[DFT-LDA] In2GaP3 in I-4m2, fixed In2GaAs3 cell (remark: without LO-TO splitting): ω_max(Γ) = 307 1/cm
[PBE+D3(BJ)] HfZr2S5Se in P3m1 (remark: without LO-TO splitting): ω_max(Γ) = 343 1/cm
[GGA-PBE] PbTiO3 in Amm2, +1.5% biaxial strain in the (001) plane, other dimensions held (remark: without LO-TO splitting): ω_max(Γ) = 587 1/cm [experiment: unstrained PbTiO3 (tetragonal, P4mm): highest zone-centre phonon 794 cm⁻¹ (single crystal, A1(LO3) mode, Raman)]
[r²SCAN] lead selenide (PbSe), nanosheet (remark: without LO-TO splitting): ω_max(Γ) = 177 1/cm
[GGA-PBEsol] InGaNSb in R3m (remark: without LO-TO splitting): ω_max(Γ) = 544 1/cm
[GGA-PBEsol] C3Si in P3m1 (remark: without LO-TO splitting): ω_max(Γ) = 1104 1/cm
[MACE-MPA-0 (machine-learned potential)] zinc-blende cadmium selenide (remark: without LO-TO splitting): ω_max(Γ) = 146 1/cm [experiment: zone-centre TO phonon 169 cm⁻¹ (zincblende, 300 K)]
[MACE-MPA-0 (machine-learned potential)] YInOSe in R3m (remark: without LO-TO splitting): ω_max(Γ) = 344 1/cm
[GGA-PBEsol] YbSi in Cmcm, uniaxial strain ε = +1.6% along [100] (remark: without LO-TO splitting): ω_max(Γ) = 396 1/cm
[r²SCAN] Pt2LiZn in P4/mmm (remark: without LO-TO splitting): ω_max(Γ) = 458 1/cm
[SevenNet-0 (machine-learned potential)] ZrTaSi4 in Pmma (remark: without LO-TO splitting): ω_max(Γ) = 420 1/cm
[rev-vdW-DF2] Sb2Te2S in R3m (remark: without LO-TO splitting): ω_max(Γ) = 197 1/cm